Calculated properties

bare Ag(111), ordered monolayer of the phosphonic acid C11H25O3P (R-PO(OH)2 → RPO3H* + ½ H2, R = undecyl), 3.97 molecules per nm², 2 per cell
functional: BEEF-vdW on rev-vdW-DF2 geometries
remark: this kind of calculation missed its lab check; such changes were mostly too negative
change in work function on coating: -0.30 eV